crystal & case & method & remark & result \\
\hline
5-layer stack of BN in Ab Ca Ab Ba Ac stacking & sites lettered from the bottom, anions in capitals & DFT-LDA & not checked against measurements & in-plane lattice parameter a constrained to the monolayer value 2.489 Å; electrostatic potential difference (vacuum above minus vacuum below) 150.2 mV; 2D electric polarization along the upward surface normal 1.330 pC/m \\
stack of MoSe2, MoSe2 and WSe2 (bottom to top) in AbA BcB AbA stacking & sites lettered from the bottom, anions in capitals, strained to a common lattice & optB86b-vdW & not checked against measurements & unit cell length a 3.293 Å; per-interface interlayer cohesive energy 24.95 meV/Å^2; electrostatic potential difference (vacuum above minus vacuum below) 39.1 mV; 2D electric polarization along the upward surface normal 0.346 pC/m \\
a 4-layer stack of H-MoTe2 in AbA BcB CbC BaB stacking & sites lettered from the bottom, anions in capitals & DFT-LDA & not checked against measurements & in-plane lattice parameter a constrained to the monolayer value 3.465 Å; electrostatic potential difference (vacuum above minus vacuum below) -138.9 mV; 2D electric polarization along the upward surface normal -1.230 pC/m \\
single-layer α-In$_2$Se$_3$ & at -1% biaxial strain, relaxed from a polar start, fourfold metal below and sixfold above & GGA-PBEsol & not checked against measurements; another form is lower than the polar one & unit cell length a 3.983 Å; distance between the top and bottom atomic planes 6.79 Å; height of the middle anion above the metals' mean 0.421 Å; 2D electric polarization along the upward surface normal -11.02 pC/m; electrostatic potential step ΔV (upper minus lower vacuum) -1.245 V; mean in-plane 2D stress (positive if tensile) -0.99 N/m \\
AP-stacked bilayer HfS$_2$ along the sliding path from AbC AcB to AbC BaC & under a vertical pressure of 8 GPa, sites lettered from the bottom, anions in capitals & optB86b-vdW & not checked against measurements & in-plane lattice parameter a constrained to the monolayer value 3.612 Å; change in the potential step ΔV = V(vacuum above) − V(vacuum below) -20.5 mV; switchable 2D polarization (half the absolute change in out-of-plane dipole moment per unit area) 0.091 pC/m; C$_{11}$ (2D, monolayer) 84.6 N/m; C$_{12}$ (2D, monolayer) 14.8 N/m \\
a 5-layer stack of WSe2 in AbA BaB CbC BaB AbA stacking & sites lettered from the bottom, anions in capitals & optB86b-vdW & not checked against measurements & in-plane lattice parameter a constrained to the monolayer value 3.297 Å; per-interface interlayer cohesive energy 25.13 meV/Å^2; electrostatic potential difference (vacuum above minus vacuum below) 0.0 mV; 2D electric polarization along the upward surface normal 0.000 pC/m \\
sliding vdW homobilayer of InSe (0° twist, initial stacking AbbA BccB, final stacking AbbA CaaC) & at -1% biaxial strain, sites lettered from the bottom, anions in capitals & DFT-LDA & not checked against measurements & lattice parameter fixed to that of the isolated monolayer at the same strain 3.912 Å; change in the potential step ΔV = V(vacuum above) − V(vacuum below) 36.8 mV; switchable 2D polarization (half the absolute change in out-of-plane dipole moment per unit area) 0.163 pC/m; E$_{barrier}$ for interlayer sliding 19.50 meV per unit cell; sliding barrier per area ΔE/A 1.472 meV/Å^2; maximum interfacial shear stress between the sliding layers 335 MPa \\
a bilayer of MoSSe (S-Mo-Se from the bottom) on MoSe2 sliding from AbA BaB to AbA CbC stacking & sites lettered from the bottom, anions in capitals, strained to a common lattice & optB86b-vdW & not checked against measurements & unit cell length a 3.257 Å; change in the potential step ΔV = V(vacuum above) − V(vacuum below) -20.4 mV; switchable 2D polarization (half the absolute change in out-of-plane dipole moment per unit area) 0.090 pC/m \\
4-layer MoS$_2$ nanosheet in an AbA-BcB-CaC-BcB arrangement & sites lettered from the bottom, anions in capitals & DFT-LDA & not checked against measurements & in-plane lattice parameter a constrained to the monolayer value 3.120 Å; electrostatic potential difference (vacuum above minus vacuum below) -82.9 mV; 2D electric polarization along the upward surface normal -0.734 pC/m \\
5-layer stack of WS2 in AbA CaC AbA CaC AcA stacking & sites lettered from the bottom, anions in capitals & optB86b-vdW & not checked against measurements & in-plane lattice parameter a constrained to the monolayer value 3.168 Å; per-interface interlayer cohesive energy 25.18 meV/Å^2; electrostatic potential difference (vacuum above minus vacuum below) 57.4 mV; 2D electric polarization along the upward surface normal 0.508 pC/m \\
AP-stacked bilayer PtS$_2$ along the sliding path from AbC AcB to AbC BaC & under a vertical pressure of 8 GPa, sites lettered from the bottom, anions in capitals & rev-vdW-DF2 & not checked against measurements & in-plane lattice parameter a constrained to the monolayer value 3.547 Å; change in the potential step ΔV = V(vacuum above) − V(vacuum below) -360.8 mV; switchable 2D polarization (half the absolute change in out-of-plane dipole moment per unit area) 1.597 pC/m; C$_{11}$ (2D, monolayer) 86.3 N/m; C$_{12}$ (2D, monolayer) 23.8 N/m \\
an antiparallel bilayer of ZrSe2 sliding from AbC AcB to AbC BaC stacking & under a vertical pressure of 4 GPa, sites lettered from the bottom, anions in capitals & rev-vdW-DF2 & not checked against measurements & in-plane lattice parameter a constrained to the monolayer value 3.768 Å; change in the potential step ΔV = V(vacuum above) − V(vacuum below) -207.7 mV; switchable 2D polarization (half the absolute change in out-of-plane dipole moment per unit area) 0.920 pC/m; C$_{11}$ (2D, monolayer) 67.3 N/m; C$_{12}$ (2D, monolayer) 12.7 N/m \\
bilayer of H-MoSTe (Te-Mo-S from the bottom) on MoSe2 sliding from AbA BaB to AbA CbC stacking & sites lettered from the bottom, anions in capitals, strained to a common lattice & optB86b-vdW & not checked against measurements & unit cell length a 3.314 Å; change in the potential step ΔV = V(vacuum above) − V(vacuum below) 22.6 mV; switchable 2D polarization (half the absolute change in out-of-plane dipole moment per unit area) 0.100 pC/m \\
stack of MoS2, MoS2 and WS2 (bottom to top) in AbA BcB AbA stacking & sites lettered from the bottom, anions in capitals, strained to a common lattice & rev-vdW-DF2 & not checked against measurements & unit cell length a 3.166 Å; per-interface interlayer cohesive energy 22.63 meV/Å^2; electrostatic potential difference (vacuum above minus vacuum below) 34.9 mV; 2D electric polarization along the upward surface normal 0.309 pC/m \\
AP-stacked bilayer SnS$_2$ along the sliding path from AbC AcB to AbC BaC & at -2% biaxial strain, sites lettered from the bottom, anions in capitals & optB86b-vdW & not checked against measurements & lattice parameter fixed to that of the isolated monolayer at the same strain 3.596 Å; change in the potential step ΔV = V(vacuum above) − V(vacuum below) -20.7 mV; switchable 2D polarization (half the absolute change in out-of-plane dipole moment per unit area) 0.092 pC/m; C$_{11}$ (2D, monolayer) 85.3 N/m; C$_{12}$ (2D, monolayer) 22.1 N/m \\
α-In$_2$Se$_3$-type In$_2$S$_3$ monolayer & at -1% biaxial strain, relaxed from a polar start, fourfold metal below and sixfold above & r²SCAN & not checked against measurements; another form is lower than the polar one & unit cell length a 3.850 Å; distance between the top and bottom atomic planes 6.40 Å; height of the middle anion above the metals' mean 0.372 Å; 2D electric polarization along the upward surface normal -14.52 pC/m; electrostatic potential step ΔV (upper minus lower vacuum) -1.640 V; mean in-plane 2D stress (positive if tensile) -1.23 N/m \\
5-layer stack of GaS in AbbA BccB AbbA BccB AbbA stacking & sites lettered from the bottom, anions in capitals & optB86b-vdW & not checked against measurements & in-plane lattice parameter a constrained to the monolayer value 3.592 Å; per-interface interlayer cohesive energy 19.28 meV/Å^2; electrostatic potential difference (vacuum above minus vacuum below) 0.0 mV; 2D electric polarization along the upward surface normal 0.000 pC/m \\
3-monolayer-thick MoSe$_2$ film stacked AbA/BcB/AbA & sites lettered from the bottom, anions in capitals & DFT-LDA & not checked against measurements & in-plane lattice parameter a constrained to the monolayer value 3.244 Å; electrostatic potential difference (vacuum above minus vacuum below) 0.0 mV; 2D electric polarization along the upward surface normal 0.000 pC/m \\
3-layer stack of MoSi2N4 in AbBcBbA BcCaCcB CbBaBbC stacking & sites lettered from the bottom, anions in capitals & DFT-LDA & not checked against measurements & in-plane lattice parameter a constrained to the monolayer value 2.878 Å; electrostatic potential difference (vacuum above minus vacuum below) 135.2 mV; 2D electric polarization along the upward surface normal 1.197 pC/m \\
parallel bilayer of HfS2 on H-MoTe2 sliding from AbA BcA to AbA CaB stacking & sites lettered from the bottom, anions in capitals, strained to a common lattice & r2SCAN+rVV10 & not checked against measurements & unit cell length a 3.581 Å; biaxial strain of the H-MoTe2 layer 1.26 %; isotropic in-plane strain imposed on the HfS$_2$ layer -1.28 % \\
3-layer stack of GaSe in AbbA CaaC AbbA stacking & sites lettered from the bottom, anions in capitals & optB86b-vdW & not checked against measurements & in-plane lattice parameter a constrained to the monolayer value 3.773 Å; per-interface interlayer cohesive energy 18.70 meV/Å^2; electrostatic potential difference (vacuum above minus vacuum below) 0.0 mV; 2D electric polarization along the upward surface normal 0.000 pC/m \\
a bilayer of α-In2Se3-type Ga2Se3 (fourfold side down) sliding from AbBcA BcCaB to AbBcA CaAbC stacking & sites lettered from the bottom, anions in capitals & rev-vdW-DF2 & not checked against measurements & in-plane lattice parameter a constrained to the monolayer value 3.808 Å \\
parallel bilayer of boron phosphide on WS2 sliding from AbA Bc to AbA Ca stacking & sites lettered from the bottom, anions in capitals, strained to a common lattice & DFT-LDA & not checked against measurements & unit cell length a 3.156 Å \\